DFT results

Task: estimate the PET-MAD-S 1.6 (machine-learned potential) result for a neutral C vacancy in Zr3C2Sn (P63/mmc) (36-atom cell, from the pure elements).
Answer: energy of formation 2.71 eV

Q: What does DFT-r2SCAN give for neutral Ru on the Pt site (RuPt) in WRu2Pt intermetallic (P4/mmm) (32-atom cell, chemical potentials of the pure elements)?
A: The energy of formation is 0.52 eV.

Q: What does PET-OMAD-S (machine-learned potential) give for a neutral Hf vacancy (VHf) (site 1 of 2) in hafnium tantalum niobium carbide (Hf3Ta2NbC6) (P-1) (24-atom cell, chemical potentials of the pure elements)?
A: The energy of formation is 7.03 eV.

Task: estimate the DFT-PBEsol result for a neutral Ru-on-Nb antisite in Nb2RuIr9 (P4/mmm) (48-atom cell, from the pure elements).
Answer: energy of formation 2.57 eV